We ran PBE on Rb$_{3}$LuCl$_{6}$ (space group R-3) and found that its D$_{calc}$ is 2.81 g/cm3, its formation energy with respect to competing phases is 4 meV atom⁻¹ and its atomization energy per atom is 3.67 eV atom⁻¹. We ran r2SCAN on NaSiH$_{3}$ (space group Cm) and found that its magnetic moment is 0.00 Bohr magnetons per atom.